{"compound": "In1 Pt3 Rh1", "system": "slab model of the (001) surface, approximately 8 Å in thickness, {110}-oriented with respect to the parent tetragonal axes", "method": "optPBE-vdW", "calculated band-gap energy [eV]": 0.00}
{"compound": "Fe5Co4Pd", "space_group": "P4/m", "system": "(110) surface, 9.0 Å film", "method": "HSE", "calculated band-gap energy [eV]": 0.00}